[r2SCAN+rVV10] a free-standing (112) film of 12 cation layers cut from tetragonal (P42/nmc) ZrO2, indexed on a 3.6 × 3.6 × 5.2 Å cell, bare (remark: not checked against measurements; the k-mesh can miss a band edge): electron affinity measured from the bulk E_C to the mean of the two surface vacuum levels = 2.50 eV
[r2SCAN+rVV10] unsupported 6-cation-layer Hf0.5Zr0.5O2 (110) slab cleaved from the tetragonal P42/nmc phase, indexed on a 3.6 × 3.6 × 5.2 Å cell, Hf and Zr in alternate planes, with 2 × (O added as a peroxide) on each face per 26 Å² cell (remark: not checked against measurements; it may have no barrier to the lower form; only metastable; the k-mesh can miss a band edge): electron affinity measured from the bulk E_C to the mean of the two surface vacuum levels = 4.78 eV
[one-shot HSE06 on r2SCAN+rVV10 orbitals and geometries] free-standing HfO2 slab (parent phase: polar orthorhombic Pca21, orientation: (011), cation layers: 8), polar axis c, with 2 × (O replaced by 2 F) on each face per 37 Å² cell (remark: not checked against measurements; the k-mesh can miss a band edge): electron affinity E_vac − E_C (bulk E_C, surface with positive bound polarization charge) = 3.28 eV, electron affinity of the P− face measured from the bulk E_C = 5.23 eV
[one-shot HSE06 on r2SCAN+rVV10 orbitals and geometries] substrate-free ultrathin film of anatase-type TiO2 (parent space group I41/amd, (101) orientation, 4 cation layers), 2×1 cell, with 2 × (O added as a peroxide) on each face per 39 Å² cell (remark: not checked against measurements; one-shot gaps come out too wide in this compound; the k-mesh can miss a band edge): average electron affinity (EA) of the top and bottom surfaces = 3.98 eV, computed band gap E_g (counting any surface states) = 4.13 eV
[one-shot HSE06 on r2SCAN+rVV10 orbitals and geometries] free-standing (100)-cut slab of CaF₂-type CeO2 (Fm-3m) containing 2 cation planes, bare (remark: not checked against measurements; it may have no barrier to the lower form; one-shot gaps come out too wide in this compound; only metastable; the k-mesh can miss a band edge): electron affinity (E_vac − bulk E_C), higher-E_vac face = 2.77 eV, electron affinity E_vac − E_C (bulk E_C, lower of the two faces' vacuum levels) = 2.73 eV
[r2SCAN+rVV10] free-standing rock-salt (Fm-3m) MgO(100) slab with 8 cation layers, 2×2 cell, with 2 HF taken up on each face per 35 Å² cell (remark: not checked against measurements; sensitive to the arrangement of H; the k-mesh can miss a band edge): electron affinity measured from the bulk E_C to the mean of the two surface vacuum levels = 0.83 eV